Computed values

At the r2SCAN on r2SCAN+rVV10 geometries level, polar o-HfO2 (110) (bulk Pmn2_1, free-standing slab, 5 cation layers) (indexed with a = 3.4 Å, b = 5.1 Å, c = 3.8 Å, no adsorbates) (remark: not checked against measurements) shows a surface energy (mean of both faces) of 1.41 J m-2, an energy with respect to the bulk monoclinic (P21/c) phase of 536.4 meV per cation, an energy of the parent bulk crystal relative to the bulk monoclinic (P21/c) phase of 125.0 meV per cation and an absolute vacuum-level difference between the two surfaces of 0.00 eV.